According to r²SCAN+rVV10, the (101) surface of Sn5Se6 [C2/m] has a specific surface energy of 0.33 J m⁻².
According to r²SCAN, the (100) face of Ba₃MoN₄ [#61] has a specific surface energy of 0.60 J m⁻².
According to r²SCAN+D4, the (012) face of C₆F₈ [#14] has a specific surface energy of 0.10 J m⁻².
According to r²SCAN, the (112̄0) face of TlSr₂SbO₆ [#148] has a specific surface energy of 1.05 J m⁻².
According to r²SCAN, the (112) face of LaPdCuSi₂ [#119] has a specific surface energy of 1.28 J m⁻².
At the r²SCAN level, the (022̄1) face of Mg₂CoCr₃S₈ [#166] shows a specific surface energy of 0.81 J m⁻².
At the r²SCAN level, the (210) face of Pd₄InSi [#62] shows a specific surface energy of 1.34 J m⁻².
According to r²SCAN, the (001) face of La₃Pd₂Ge₂ [#71] has a specific surface energy of 0.60 J m⁻².
According to r²SCAN, the (112̄1) face of YNi₅ [#191] has a specific surface energy of 2.06 J m⁻².
According to r²SCAN, the (011̄2) face of Co₂Al [#164] has a specific surface energy of 2.22 J m⁻².
At the r²SCAN level, the (211) face of Li₆O(AsO₄)Br [#216] shows a specific surface energy of 0.74 J m⁻².
At the r²SCAN level, the (103) face of stannite-type Ag₂ZnSnS₄ shows a specific surface energy of 0.48 J m⁻².
According to r²SCAN, the (110) face of AgCuZnGeTe₄ [#82] (remark: may be polar) has a specific surface energy of 0.39 J m⁻².
At the r²SCAN level, the (301) surface of Mn3FeAl4 [I4/mmm] shows a specific surface energy of 1.89 J m⁻².
According to r²SCAN, the (102) face of CaNiC₂ [#38] (spin polarisation off) has a specific surface energy of 1.18 J m⁻².
According to r²SCAN+rVV10, the (130) face of Zn₅Se₄S [#82] has a specific surface energy of 0.74 J m⁻².
According to r²SCAN, the (101̄0) face of Zr₄InC₃ [#194] has a specific surface energy of 1.91 J m⁻².
At the r²SCAN+rVV10 level, the (101̄) face of CaSc₂Te₄ [#10] (remark: may be polar) shows a specific surface energy of 0.58 J m⁻².
At the r²SCAN level, the (201) face of AgAsO₂ [#5] shows a specific surface energy of 0.42 J m⁻².
According to r²SCAN, the (110) surface of GaPO4 [C2221] has a specific surface energy of 1.00 J m⁻².
According to r²SCAN, the (121) face of CdSbP [#24] has a specific surface energy of 0.52 J m⁻².
At the r²SCAN level, the (211) face of C15 TaV₂ shows a specific surface energy of 2.97 J m⁻².
At the r²SCAN level, the (112̄3) face of 6H-BaTcO₃ [#194] shows a specific surface energy of 1.40 J m⁻².
At the r²SCAN level, the (131) face of Sc₆SbSe₅ [#12] shows a specific surface energy of 0.51 J m⁻².
According to r²SCAN, the (10-11) surface of C6H12PN3 [R3m] has a specific surface energy of 0.05 J m⁻².
According to r²SCAN+rVV10, the (111) face of CF₄ [#15] has a specific surface energy of 0.10 J m⁻².
According to r²SCAN, the (101̄1) face of Zn₃Al₂Te₆ [#146] has a specific surface energy of 0.44 J m⁻².
According to r²SCAN, the (100) face of AgBi₅S₈ [#216] has a specific surface energy of 0.26 J m⁻².
At the r²SCAN level, the (101̄4) face of L11 PdAg [#166] shows a specific surface energy of 1.41 J m⁻².
According to r²SCAN, the (101) surface of TaCoSi [Pnma] (no spin) has a specific surface energy of 3.05 J m⁻².
At the r²SCAN level, the (10-11) surface of Sr3CrN3 [P63/m] (no spin) shows a specific surface energy of 0.82 J m⁻².
According to r²SCAN, the (101̄1) face of ScAl₂CON [#166] has a specific surface energy of 1.98 J m⁻².